Calculated properties

V4AgS8 in I-4m2, no. 119, (001) facet, 14.4 Å film / r²SCAN / vacuum work function: 5.74 eV
BaCu2InS4 in I-42m, Ga substituting for In, 1 in 4 / r²SCAN / substitutional energy: -0.27 eV